DFT results

r²SCAN+D3(BJ)-ATM run on (1 1 0)-oriented Rh₃Cu₇ surface (space group C2/m), 7.0 Å thin film finished: surface energy γ = 2.29 J/m2
HISS run on (101̄0)-oriented BaNi₂Si surface (space group R3̄m), 11.6 Å thin film (remark: doubtful: it includes the strain energy of another functional's geometry) finished: surface energy γ = 1.21 J/m2
HSE06 run on (112̄0)-oriented LaZnPS surface (space group R3̄m), 6.5 Å thin film finished: surface energy γ = 0.55 J/m2
LDA run on copper germanide (Cu₃Ge) (space group Pm3̄m), (3 1 1) face, 6.6 Å thin film (remark: doubtful: it includes the strain energy of another functional's geometry) finished: surface energy γ = 1.45 J/m2
MS1 run on CuZnGaSe3 (space group Cm), (010) surface, 5.9 Å film (remark: doubtful: it includes the strain energy of another functional's geometry) finished: surface energy γ = 0.36 J/m2
PBEsol run on (1 0 0)-oriented NiAlNO surface (space group P4/nmm), 3.5 Å thin film finished: surface energy γ = 0.78 J/m2
SevenNet-l3i5 (machine-learned potential) run on (1 0 1)-oriented Ca₃Y surface (space group P4/nmm), 11.1 Å thin film finished: surface energy γ = 0.36 J/m2
SevenNet-0 (machine-learned potential) run on Sc6RhAs2 (space group P-62m), (10-10) surface, 12.7 Å film finished: surface energy γ = 0.75 J/m2
PBEsol run on Ru2Co3Ni (space group P3m1), (11-20) surface, 7.8 Å film finished: surface energy γ = 2.98 J/m2
HSEsol run on Mn3Pt (space group Pm-3m), (311) surface, 4.3 Å film (remark: doubtful: it includes the strain energy of another functional's geometry) finished: surface energy γ = 1.12 J/m2
r²SCAN+D3(BJ)-ATM run on (1 1 0)-oriented CaSc₄Pd₅ surface (space group P4/mmm), 4.7 Å thin film finished: surface energy γ = 1.32 J/m2
r²SCAN run on (1 0 0)-oriented Rb₂NiBr₅ surface (space group I4mm), 14.9 Å thin film finished: surface energy γ = 0.14 J/m2
LDA run on (0 1 0)-oriented Ca₂AlBiO₆ surface (space group P2₁/c), 11.1 Å thin film (remark: doubtful: it includes the strain energy of another functional's geometry) finished: surface energy γ = 1.52 J/m2
BEEF-vdW run on (112̄0)-oriented Ti₄AuAsN₂ surface (space group P6̄m2), 7.7 Å thin film (remark: doubtful: it includes the strain energy of another functional's geometry) finished: surface energy γ = 1.67 J/m2
SG4 run on Y2AuP2O (space group C2/m), (110) surface, 3.8 Å film (remark: doubtful: it includes the strain energy of another functional's geometry) finished: surface energy γ = 1.03 J/m2
SevenNet-0 (machine-learned potential) run on Ta3V2Mo3 (space group Immm), (010) surface, 11.2 Å film finished: surface energy γ = 2.53 J/m2
PBEsol run on CaAu4Ag2 (space group I4/mmm), (101) surface, 12.8 Å film finished: surface energy γ = 1.04 J/m2
HSE06 run on Rb2MgCl2I2 (space group I4/mmm), (100) surface, 10.2 Å film finished: surface energy γ = 0.16 J/m2
r²SCAN run on Rb2AgCl7 (space group C2/m), (010) surface, 10.3 Å film finished: surface energy γ = 0.15 J/m2
HISS run on (1 0 0)-oriented Sr₂Cu₃O₅ surface (space group Cmmm), 7.8 Å thin film (remark: doubtful: it includes the strain energy of another functional's geometry) finished: surface energy γ = 0.89 J/m2
r²SCAN+D3(BJ)-ATM run on (112̄0)-oriented KLiS surface (space group P6₃/mmc), 6.2 Å thin film finished: surface energy γ = 0.66 J/m2
HISS run on MgSc2Co (space group P4/mmm), (110) surface, 8.8 Å film (remark: doubtful: it includes the strain energy of another functional's geometry) finished: surface energy γ = 1.43 J/m2
HSE06 run on (1 1 0)-oriented Ta₅Ru surface (space group P4/mmm), 6.8 Å thin film (remark: doubtful: it includes the strain energy of another functional's geometry) finished: surface energy γ = 2.92 J/m2
vdW-DF3-opt1 run on YOs2Si2 (space group I4/mmm), (100) surface, 8.2 Å film (remark: doubtful: it includes the strain energy of another functional's geometry) finished: surface energy γ = 2.65 J/m2
rev-vdW-DF2 run on Sr2Ir (space group Fm-3m), (110) surface, 12.6 Å film (remark: doubtful: it includes the strain energy of another functional's geometry) finished: surface energy γ = 0.76 J/m2
r²SCAN+D3(BJ) run on (112̄0)-oriented Hf₂ZnC surface (space group R3̄m), 4.9 Å thin film finished: surface energy γ = 2.72 J/m2
EAM (force field) run on (112̄0)-oriented CoPt₂Ni₄ surface (space group R3m), 5.2 Å thin film finished: surface energy γ = 2.34 J/m2
r²SCAN+SOC run on (0 1 0)-oriented CrIr₅ surface (space group Cmmm), 5.7 Å thin film (remark: doubtful: it includes the strain energy of another functional's geometry) finished: surface energy γ = 2.84 J/m2
PBEsol run on (1 0 0)-oriented ordered K₀.₂Na₀.₈I surface (space group I4/mmm), 9.3 Å thin film finished: surface energy γ = 0.19 J/m2
SevenNet-0 (machine-learned potential) run on Mg2Au9 (space group C2/m), (001) surface, 18.7 Å film finished: surface energy γ = 0.79 J/m2
HSE06 run on Ti2ZnN (space group P63/mmc), (10-10) surface, 10.3 Å film (remark: doubtful: it includes the strain energy of another functional's geometry) finished: surface energy γ = 2.44 J/m2
HISS run on (112̄0)-oriented ordered ScTe₀.₅Se₀.₅ surface (space group P6̄m2), 3.9 Å thin film (remark: doubtful: it includes the strain energy of another functional's geometry) finished: surface energy γ = 0.46 J/m2